{"compound": "α-cristobalite SiO2(101) with 4.9 Q³ silanols/nm²", "system": "O atom (in C5H5MgO3; bonded to 2 O) of the adsorbed product of the step O-Mg(C5H5)* + O3 → O-Mg(C5H5O3)* (earlier: MgCp2 binds at O-H and loses Cp as CpH), coverage 0.61 per nm²", "method": "r2SCAN on r2SCAN+rVV10 geometries", "remark": "the product may have lower forms", "Bader charge of O (ground state) [e]": -0.07}
{"compound": "monoclinic hafnium oxide", "system": "Ti_i, charge 0", "method": "r2SCAN", "remark": "the ground state's spin is unsure", "Bader charge of O (mean over 2 atoms 3.2 Å from the defect's centre) [e]": -1.37, "Bader charge of Hf (one atom 3.2 Å from the defect's centre) [e]": 2.62, "Bader charge of O (one atom 3.3 Å from the defect's centre) [e]": -1.36, "Bader charge of Hf (one atom 3.4 Å from the defect's centre) [e]": 2.63}